Calculated properties

[PBEsol ΔSCF on r2SCAN+rVV10 geometries] amorphous SiO2 bearing 4.1 OH groups per square nanometer, C atom (in a molecule with no bond to the surface; bonded to 2 H, C and S) of intact adsorbed BuSH, coverage 0.69 per nm² (remark: not checked against measurements; one small patch, and a learned potential made the glass; the surface is metastable, as it has a lower form): core-level C 1s binding-energy shift (relative to C bonded to 2 H, C and S in gaseous BuSH) = -0.04 eV